Computed values

Task: estimate the r²SCAN-D4//ωB97X-D3(BJ) result for dissociative electron attachment to gas-phase La(CF3)2 yielding rearranged La(CF3)⁻ and CF3 (remark: not checked against measurements; the neutral has a lower form).
Answer: 0 K thermochemical limit for the reaction 0.49 eV

Task: estimate the ωB97M-V//ωB97X-D3(BJ) result for the gas-phase dissociative electron attachment e⁻ + VMe3 → VMe2 + CH3⁻ (remark: not checked against measurements).
Answer: 0 K thermochemical limit for the reaction 2.24 eV

Q: What does CCSD(T)//ωB97X-D3(BJ) give for dissociative electron attachment to gas-phase CH2FCN yielding H⁻ and CHFCN (parent molecule: fluoroacetonitrile) (remark: not checked against measurements)?
A: The 0 K thermochemical limit for the reaction is 3.23 eV.

Q: What does r²SCAN-D4//ωB97X-D3(BJ) give for the reaction GeBr3I(g) + e⁻ → GeBr2I⁺(g) + Br(g) + 2e⁻ (remark: not checked against measurements)?
A: The 0 K thermochemical limit for the reaction is 10.94 eV.

Task: estimate the r²SCAN-D4//ωB97X-D3(BJ) result for the gas-phase dissociative electron attachment e⁻ + nPrSH → CH3CH2CHSH⁻ + H (parent molecule: 1-propanethiol) (remark: not checked against measurements).
Answer: 0 K thermochemical limit for the reaction 3.26 eV

Task: estimate the PBE0-D3(BJ)//ωB97X-D3(BJ) result for dissociative electron attachment to gas-phase SnH2(AsH3) yielding H⁻ and SnH(AsH3) (remark: not checked against measurements).
Answer: 0 K thermochemical limit for the reaction 1.99 eV

Task: estimate the r²SCAN-D4//ωB97X-D3(BJ) result for the gas-phase dissociative ionization e⁻ + In(O2CH)3 → In(O2CH)2⁺ + O2CH + 2 e⁻ (remark: not checked against measurements).
Answer: 0 K thermochemical limit for the reaction 11.41 eV

Task: estimate the CCSD(T)//ωB97X-D3(BJ) result for the gas-phase dissociative ionization e⁻ + AlMe(iBu) → AlMe⁺ + iBu + 2 e⁻ (remark: not checked against measurements).
Answer: 0 K thermochemical limit for the reaction 9.52 eV

Q: What does ωB97M-V//ωB97X-D3(BJ) give for the gas-phase dissociative ionization e⁻ + SiMeEt → SiMe + C2H5⁺ + 2 e⁻ (remark: not checked against measurements)?
A: The 0 K thermochemical limit for the reaction is 11.04 eV.

Task: estimate the B2GP-PLYP-D3(BJ)//ωB97X-D3(BJ) result for the gas-phase dissociative ionization e⁻ + SiH(NHtBu)2 → SiH(NHtBu)⁺ + NHtBu + 2 e⁻ (remark: not checked against measurements).
Answer: 0 K thermochemical limit for the reaction 10.32 eV

Q: What does CCSD(T)//ωB97X-D3(BJ) give for Cl⁺ fragment ion production via e⁻ + BClI2 → BI2 + Cl⁺ + 2e⁻ in the gas phase (remark: not checked against measurements)?
A: The 0 K thermochemical limit for the reaction is 17.77 eV.

Task: estimate the B2GP-PLYP-D3(BJ)//ωB97X-D3(BJ) result for the gas-phase ion-pair formation e⁻ + SeMe(NCO) → Se(NCO)⁻ + CH3⁺ + e⁻ (remark: not checked against measurements).
Answer: 0 K thermochemical limit for the reaction 9.75 eV

Q: What does ωB97M-V//ωB97X-D3(BJ) give for the gas-phase dissociative ionization e⁻ + ZrCl3(Me-amd) → ZrCl3 + Me-amd⁺ (rearranged) + 2 e⁻ (Me-amd: N,N'-dimethylacetamidinato) (remark: not checked against measurements)?
A: The 0 K thermochemical limit for the reaction is 12.91 eV.

Q: What does ωB97M-V//ωB97X-D3(BJ) give for the dissociative attachment of a free electron to CBrI (gas phase, products CI⁻ and Br) (remark: not checked against measurements)?
A: The 0 K thermochemical limit for the reaction is 0.92 eV.

Task: estimate the PBE0-D3(BJ)//ωB97X-D3(BJ) result for the gas-phase dissociative ionization e⁻ + TaCl5(PMe3) → TaCl4(PMe3)⁺ + Cl + 2 e⁻ (remark: not checked against measurements).
Answer: 0 K thermochemical limit for the reaction 10.09 eV

Task: estimate the ωB97M-V//ωB97X-D3(BJ) result for the gas-phase dissociative ionization e⁻ + MoCl4(OEt) → MoCl4⁺ + OEt + 2 e⁻ (remark: not checked against measurements; a structure keeps a stray imaginary mode).
Answer: 0 K thermochemical limit for the reaction 11.14 eV